First-principles data

Compound  Case  Functional  Calculated energy gap [eV]
4H-Ge  (10-10) surface plane, slab thickness 10.4 Å, H-passivated  hybrid DFT (HSE06)  1.4